DFT results

HISS gives interstitial H near the Al2O3/In-terminated InAs(001) interface (0.1 Å into the amorphous Al2O3 from interface 2, the lower cation-terminated (001) face of InAs against Al2O3, bonded to 1 O at charge +1, bonded to 1 O at charge -1) (remark: one site in one model; shallow levels aren't counted; includes a wider rearrangement of the stack) a q (E_VBM ≤ E_F ≤ E_CBM, InAs) of 1 e.
transition-state theory with Eckart tunneling on PBE0-D3(BJ)//ωB97X-D3(BJ) predicts that the gas-phase protolysis Sc(MeCp)3 + HI → Sc(MeCp)2I + MeCpH (MeCpH: 1-methylcyclopentadiene) (remark: the same calculation in ωB97M-V missed its lab check on rates) has a log10(k_∞/cm³ molecule⁻¹ s⁻¹) at 100 °C of -13.2, a log10(k_∞/cm³ molecule⁻¹ s⁻¹) at 200 °C of -13.3, a log10(k_∞/cm³ molecule⁻¹ s⁻¹) at 300 °C of -13.4 and a log10(k_∞/cm³ molecule⁻¹ s⁻¹) at 400 °C of -13.4.
DFT (r2SCAN) gives an O atom (bonded to 2 In and 1 Ga; 2.92 Å from the defect) at an O vacancy (charge 0; the missing O was bonded to 2 In and 1 Ga; nearest metals Ga at 1.7 Å, In at 1.9 Å, In at 2.4 Å, In at 3.0 Å and Ga at 3.1 Å) in amorphous In-Ga-O with In:Ga = 2:1 (remark: not checked against measurements; a learned potential made the glass; with the core hole its sign may differ) an O 1s binding energy shift in the initial-state approximation, relative to the O mean in the pristine film of 0.23 eV and an initial-state O 1s core-level binding energy shift relative to the same atom in the defect-free structure of 0.19 eV.
RPBE at r2SCAN's lattice gives the (N_O + Mg_Al) complex in θ-Al2O3 [No. 12] (charge +1, at a 3-fold site of O, C1 symmetry, local vibrational mode: the only one, mainly a stretch of O-N) (remark: its lab check passed, but had no case like this) a ν_harm of 999 1/cm.
DFT (r2SCAN) predicts that the (Ge_Ga + Ca_Ga) complex in β-Ga2O3 [No. 12] (charge 0, on the Ga site with 6 O at 1.94 to 2.07 Å and the Ga site with 4 O at 1.84 to 1.87 Å, atom: Ge with 4 O at 1.73 to 1.78 Å, part of the defect) has a ground-state Bader charge of Ge of 2.45 e.
r2SCAN+rVV10 with HSE06 band edges gives H_Te in Mg3CdTe4 [No. 215] (ordered alloy, under the most favorable growth conditions for the defect, Δμ_H = -0.71 eV and Δμ_Te = -1.03 eV relative to the elemental phases) (remark: not checked against measurements) a defect formation energy at the valence band maximum (q = +1) of 1.11 eV, a defect formation energy at the valence band maximum (q = -1) of 4.83 eV, a defect formation energy at the valence band maximum (q = -2) of 8.12 eV and a midgap formation energy of 2.49 eV.
ωB97M-V/SMD//B3LYP-D4 predicts that the second intermediate in the aqueous cleavage of the Si-H bond of SiH2(NH2)-H (a cluster model of hydrogen-rich nitride or polysilazane) by HF2⁻ (3 further explicit waters, etchant at 1 mol/L, associative path; at this point: adduct) has a Wiberg bond order between the central Si and the leaving H of 0.81, a net atomic charge of the silicon centre from intrinsic atomic orbitals of 1.07 e and an IAO partial charge of the leaving hydrogen atom of -0.30 e.
DFT-PBEsol predicts that the band of the bend of CH bonded to two C and Hf (mixed with the skeletal bend at CH bonded to two C and Hf; the 6th highest in wavenumber of 6 such; 4 modes per cell) at the reacting site after the step HfCp(NMe2)3 → Hf(C5H5)(NMe2)2* + NMe2* on clean Si(100)-p(2×2) with buckled dimers (1.2 nm² surface cell) (remark: not checked against measurements; the product may have lower forms) has an IR intensity per cell with the field normal to the surface of 8.2 km/mol.
RPBE on r2SCAN geometries gives K on Si's site in Mo3Si [Pm-3n] (remark: not checked against measurements) a heat of solution of potassium (references: bulk K and bulk Si) of 9.03 eV.
hybrid DFT (HSE06) gives the (Mg_Si + B_C) complex in 4H-SiC (carbon and silicon sites both quasi-cubic, net magnetic moments of 2 and 1 μB for charge states +1 and 0 respectively, charge state 0 in a metastable configuration) (remark: one charge is never the lowest (negative U); such barriers missed their lab check, and real ones can be far lower) a Marcus barrier for electron capture in charge state +1 of 0.13 eV.
DFT (r2SCAN) predicts that Si_Ni in Ni2Al3 [No. 164] (remark: not checked against measurements) has a heat of solution of silicon (references: bulk Si and bulk Ni) of 1.73 eV.
r2SCAN+rVV10//rev-vdW-DF2 predicts that SiHCl3(a) → SiHCl2(a) + Cl(a) on Ti5Si3(0001)-Si/Ti (remark: not checked against measurements; run without spin, with rev-vdW-DF2's change with spin added; the program warned about an electronic state) has a surface reaction energy ΔE, each adsorbate in its own cell of -2.05 eV.